First-principles data

We ran r2SCAN meta-GGA on nitrogen substituting for oxygen in amorphous InGaZnO$_{4}$ with a low density of 4.75 g/cm³ (mean over sites) (remark: a learned potential made the glass; not checked against measurements, and a related check on crystals missed; a single hole may be bound too weakly) and found that its transition level below conduction band (+1/0) is 1.12 eV, its transition level below conduction band (0/-1) is 0.45 eV, its transition level above valence band (+1/0) is 0.37 eV and its transition level above valence band (0/-1) is 1.03 eV.